RPBE on r2SCAN geometries run on ScAl (No. 221), Nb diffusion via vacancies, replacing scandium, with a scandium-site vacancy as its partner (remark: the same calculation in r2SCAN missed its lab check; the whole cell distorts, so it may depend on the cell's size) finished: activation energy of diffusion at a fixed vacancy concentration = 1.30 eV
DFT (r2SCAN) run on α-Al2O3 (R-3c), Si on Al's site next to interstitial H, net spin 0 μB at charge +2 and 1 μB at charge +1 (remark: it has rearranged away from the named sites; one charge is never the lowest (negative U); the pair isn't bound at some charges; such values missed their lab check) finished: relaxation energy (charge +2, from the geometry of charge +1) = 4.00 eV
harmonic transition-state theory on optB88-vdW//rev-vdW-DF2 run on the reaction CH3NH* → CH2NH* + H* on Si-terminated HfSi(210) (axes b < c < a) (remark: the same calculation in rev-vdW-DF2 missed its lab check on barriers) finished: log10 of the forward rate constant in s⁻¹ (200 °C) = 5.0, log10 of the forward rate constant in s⁻¹ (300 °C) = 6.4, log10 of the forward rate constant in s⁻¹ (400 °C) = 7.4, log10 of the backward rate constant in s⁻¹ (300 °C, per site at unit coverages) = 7.4
rev-vdW-DF2 run on solid Fe(C11H16N)2 (C11H16N has SMILES c1cc[c-](CN2CCCCC2)c1), molecular crystal, sp. gr. P21/c, Z(primitive) = 2 (remark: this method missed its lab check on differences between like compounds; probably too high, as the crystal has no thermal expansion or disorder; a very soft mode may overstate the entropy and pressure) finished: sublimation entropy at 298 K and 1 bar = 250 J/(mol K)